First-principles data

tetragonal iron disilicide (101) surface, top layer Si, then Fe | DFT (r2SCAN) | surface relaxation Δz of the outer Si atoms (relative to the slab center, outward positive): -0.09 Å
Ba₁₀Al₃Ge₇ (0001) surface (space group P6₃/mcm), top layer a half layer of Ba, then 3 Ba | DFT (r2SCAN) | surface relaxation Δz of the outer Ba atoms (relative to the slab center, outward positive): -0.41 Å
CrMoO4F (space group P4/nmm), (100) surface, ending in O over CrMoO2F | r²SCAN+U | surface relaxation Δz of the outer O atoms (relative to the slab center, outward positive): -0.06 Å
La₂Ni₂In (010) surface (space group Pbam), top layer La, then Ni | DFT (r2SCAN) | surface relaxation Δz of the outer La atoms (relative to the slab center, outward positive): -0.11 Å
BiPtTe (space group P213), (110) surface, ending in Bi over BiPt2Te | r²SCAN+rVV10 | surface relaxation Δz of the outer Bi atoms (relative to the slab center, outward positive): -0.50 Å
B-phase vanadium dioxide (001) surface, top layer O, then V | DFT (r2SCAN) | surface relaxation Δz of the outer O atoms (relative to the slab center, outward positive): 0.06 Å
Zr8ON2 (space group C2/m), (100) surface, ending in half a plane of O over Zr3N | DFT (r2SCAN) | surface relaxation Δz of the outer O atoms (relative to the slab center, outward positive): -0.20 Å
CaLaAl3O7 (space group P21), (100) surface, ending in half a plane of La over Ca | DFT (r2SCAN) | surface relaxation Δz of the outer La atoms (relative to the slab center, outward positive): -0.29 Å
IrSiSe (001) surface (space group P2₁/c), top layer Se, then Si | DFT (r2SCAN) | surface relaxation Δz of the outer Se atoms (relative to the slab center, outward positive): 0.00 Å
YCuAgIn (100) surface (space group F4̄3m), top layer a half layer of CuAg, then YIn | DFT (r2SCAN) | surface relaxation Δz of the outer Ag atoms (relative to the slab center, outward positive): -0.13 Å | surface relaxation Δz of the outer Cu atoms (relative to the slab center, outward positive): -0.46 Å
NaReO4 (space group I41/a), (112) surface, ending in O over O, O and O | DFT (r2SCAN) | surface relaxation Δz of the outer O atoms (relative to the slab center, outward positive): 0.05 Å
La2Y3Si4 (space group P21/c), (010) surface, ending in LaY over Si | DFT (r2SCAN) | surface relaxation Δz of the outer La atoms (relative to the slab center, outward positive): -0.22 Å | surface relaxation Δz of the outer Y atoms (relative to the slab center, outward positive): -0.12 Å
manganese(II) ferrocyanide (112̄0) surface (space group P3̄1m), top layer N (out of C₂N), then a half layer of C, 2 N, 2 C (out of C₂N) and Mn₂Fe | DFT (r2SCAN) | surface relaxation Δz of the outer N atoms (relative to the slab center, outward positive): 0.15 Å
Cu2ZnSnSe4 (space group I-42m), (001) surface, ending in half a plane of Cu over 2 Se | DFT (r2SCAN) | surface relaxation Δz of the outer Cu atoms (relative to the slab center, outward positive): -1.16 Å
anti-Ruddlesden-Popper Sr₄P₂O (110) surface, top layer a half layer of Sr, then Sr₂P₂O | r²SCAN+rVV10 | surface relaxation Δz of the outer Sr atoms (relative to the slab center, outward positive): -0.31 Å
Y₅Rh₂O₁₂ (100) surface (space group C2/m), top layer 2 Y, then 2 O | DFT (r2SCAN) | surface relaxation Δz of the outer Y atoms (relative to the slab center, outward positive): -0.30 Å
thallous carbonate (201) surface (space group C2/m), top layer Tl, then O | r²SCAN+rVV10 | surface relaxation Δz of the outer Tl atoms (relative to the slab center, outward positive): 0.01 Å
Sr₃Fe₂O₅ (110) surface (space group Cmmm), top layer a half layer of Sr, then O, Sr and O | r²SCAN+U | surface relaxation Δz of the outer Sr atoms (relative to the slab center, outward positive): -0.10 Å
Ru₇B₃ (101̄0) surface (space group P6₃mc), top layer Ru, then 2 Ru | DFT (r2SCAN) | surface relaxation Δz of the outer Ru atoms (relative to the slab center, outward positive): -0.22 Å
CsVF4 (space group P2/c), (010) surface, ending in Cs over Cs and 4 F | r²SCAN+U | surface relaxation Δz of the outer Cs atoms (relative to the slab center, outward positive): -0.43 Å
Sr5In2Bi6 (space group Pbam), (010) surface, ending in Sr over Bi | r²SCAN+rVV10 | surface relaxation Δz of the outer Sr atoms (relative to the slab center, outward positive): -0.38 Å
BaIr₂O₆ (101̄0) surface (space group P3̄1m), top layer a half layer of BaO₂, then Ir | DFT (r2SCAN) | surface relaxation Δz of the outer Ba atoms (relative to the slab center, outward positive): -0.24 Å | surface relaxation Δz of the outer O atoms (relative to the slab center, outward positive): -0.01 Å
Hf₃Ga₂Sb (110) surface (space group Pbcm), top layer Sb, then Hf | DFT (r2SCAN) | surface relaxation Δz of the outer Sb atoms (relative to the slab center, outward positive): 0.03 Å
La10S19 (space group P42/n), (101) surface, ending in S (out of LaS) over half a plane of S, La (out of LaS) and LaS | DFT (r2SCAN) | surface relaxation Δz of the outer S atoms (relative to the slab center, outward positive): -0.09 Å
ZrCu (011) surface (space group P2₁/m), top layer Cu, then Zr | DFT (r2SCAN) | surface relaxation Δz of the outer Cu atoms (relative to the slab center, outward positive): -0.04 Å
LiSrBi (001) surface (space group Pnma), top layer Li, then Bi | r²SCAN+rVV10 | surface relaxation Δz of the outer Li atoms (relative to the slab center, outward positive): -0.05 Å
GeAsSe (space group C2/m), (100) surface, ending in Se over As | r²SCAN+rVV10 | surface relaxation Δz of the outer Se atoms (relative to the slab center, outward positive): 0.05 Å
Mg2(BO3)F (space group Pnma), (111) surface, ending in Mg over OF | DFT (r2SCAN) | surface relaxation Δz of the outer Mg atoms (relative to the slab center, outward positive): -0.43 Å
Sr₆In₂N (111) surface (space group Fm3̄m), top layer Sr₃In, then N | DFT (r2SCAN) | surface relaxation Δz of the outer Sr atoms (relative to the slab center, outward positive): -0.05 Å | surface relaxation Δz of the outer In atoms (relative to the slab center, outward positive): -0.28 Å
enargite-type copper selenophosphate (010) surface, top layer Cu₂Se₂, then PSe | DFT (r2SCAN) | surface relaxation Δz of the outer Cu atoms (relative to the slab center, outward positive): -0.70 Å | surface relaxation Δz of the outer Se atoms (relative to the slab center, outward positive): 0.06 Å
GeAs₂Te₄ (0001) surface (space group R3̄m), top layer Te, then As | r²SCAN+rVV10 | surface relaxation Δz of the outer Te atoms (relative to the slab center, outward positive): -0.02 Å
Sc₂Ni₂Sn (201) surface (space group P4/mbm), top layer Ni, then Sc | DFT (r2SCAN) | surface relaxation Δz of the outer Ni atoms (relative to the slab center, outward positive): -0.27 Å